First-principles data

Within r2SCAN on HSE06 geometries, a substitutional gold dopant neighboring a substitutional tin dopant in Si (charge 0, spin 1/2, about Cs symmetry, nucleus: Si with 4 Si at 2.36 to 2.37 Å, 3.82 Å from the atom with the most spin, mean of 2 alike) (remark: the isotropic part lacks core polarization) is found to have a ²⁹Si Fermi contact term of -13.5 MHz and a ²⁹Si dipolar hyperfine coupling T (A∥ = a_iso + 2T) of -2.60 MHz.

Interstitial argon in titanium silicide TiSi2 (space group Cmcm) (alternative low-energy site, Ar kicks out a host Si atom and occupies its site, coordinated by 2 Ti and 7 Si, 0.69 Å from the nearest ideal Si position, with host Si displaced off-lattice) was studied in PBEsol on rescaled r2SCAN geometries (remark: not checked against measurements; the lowest interstitial has a host atom off its site, which may take a high barrier to reach; the small cell strains the interstitial, raising its energy), where its relative energy E_rel with respect to the site most favoured by r2SCAN (Ar with 2 Ti and 7 Si neighbours, host Si pushed off its lattice site, no zero-point correction) equals 0.14 eV.